First-principles data

With SevenNet-l3i5 (machine-learned potential), we obtain for KCO3 (space group R-3c, rhombohedral) a G_VRH of 7.00 GPa, a VRH Young's modulus of 18.28 GPa, a C11 of 25.68 GPa, a C12 of 10.27 GPa, a C13 of 11.86 GPa and a C33 of 22.02 GPa.